DFT results

compound  system  functional  remark  calculated majority-channel N p gap-level centroid, E − E<sub>VBM</sub> [eV]  calculated majority-spin N p in-gap band minimum relative to the VBM [eV]  calculated top of the spin-majority N p states within the gap relative to the valence band maximum [eV]  occupation of the in-gap majority-spin N p state [%]  percentage of the majority-spin N p in-gap level residing on the N atom [%]
diamond (Fd-3m) with N_C defects at a concentration of 5.5×10²¹ cm⁻³ (site fraction 3.12%)  periodic array of neutral dopants, at the undoped r2SCAN lattice, site symmetry 3m, no spin-orbit coupling  r2SCAN meta-GGA  not checked against measurements  2.35  2.03  2.68  100  28